Calculated properties

crystal & symmetry & method & remark & formation enthalpy [eV per atom] & experiment \\
\hline
LaY2Si6 & R-3m & DFT (PBEsol) & - & -0.64 & - \\
BaSi$_4$O$_9$ & P$\bar{6}$c2, #188 & r2SCAN+D3(BJ)-ATM & doubtful: it includes the strain energy of another functional's geometry & -3.13 & - \\
Zn$_3$CdO$_2$S$_2$ & C2, #5 & HSE06 hybrid DFT & - & -1.10 & - \\
Be$_2$Zn$_3$Se$_5$ & R3m, #160 & HSE06 hybrid DFT & - & -0.85 & - \\
OsInO$_4$ & P2$_1$/c, #14 & r2SCAN meta-GGA & doubtful & -1.37 & - \\
NaHS & P2$_1$/m, #11 & RPA@r2SCAN & - & -0.89 & NaHS (R-3m): formation enthalpy = -237.23 kJ/mol (298 K) \\
Nb3VSe10 & P1 & DFT (PBEsol) & - & -0.50 & - \\
Ag$_2$CdGeS$_2$Se$_2$ & Fmm2, #42 & AM05 & - & -0.28 & - \\
ZrPtSn & F$\bar{4}$3m, #216 & PET-OMAD-S (machine-learned potential) & - & -1.06 & - \\
Mg$_2$NiAu$_3$ & R$\bar{3}$m, #166 & r2SCAN meta-GGA & - & -0.26 & - \\
LaTaN$_2$O & Pmc2$_1$, #26 & HSE06 hybrid DFT & doubtful: it includes the strain energy of another functional's geometry & -2.08 & - \\
kesterite Cu2CdGeSe4 & I-4 & vdW-DF-C09 & - & -0.21 & - \\
ReCu$_4$In & F$\bar{4}$3m, #216 & DFT (PBEsol) & - & 0.35 & - \\
SrCaCdAsSb & Cmc21 & vdW-DF-cx & - & -0.99 & - \\
AgLiCdO$_2$ & P3m1, #156 & WC & doubtful: it includes the strain energy of another functional's geometry & -0.81 & - \\
Ti$_2$CS & R3m, #160 & DFT (PBEsol) & - & -1.36 & - \\
SnGe2SeTeS & Cm & r2SCAN meta-GGA & doubtful: it relaxed to a cell whose proportions differ from the given one's by over 8% & -0.19 & - \\
Si$_4$GePd$_3$ & R3, #146 & BLYP & doubtful: it includes the strain energy of another functional's geometry & 0.14 & - \\
Mo$_4$B$_2$SnGe & P$\bar{6}$m2, #187 & HSE06 hybrid DFT & - & -0.20 & - \\
MgHfGa$_6$ & P4/mmm, #123 & optB86b-vdW & - & -0.22 & - \\
Pb3SnTe4 & R-3m & BEEF-vdW & doubtful: it includes the strain energy of another functional's geometry & -0.38 & - \\
Hf$_2$Pt$_3$Al & R$\bar{3}$m, #166 & HSE06 hybrid DFT & - & -1.09 & - \\
Mo4N3 & R-3m & r2SCAN+SOC & doubtful: it includes the strain energy of another functional's geometry & -0.17 & - \\
AgSn$_4$ & Ccce, #68 & BEEF-vdW & - & 0.07 & - \\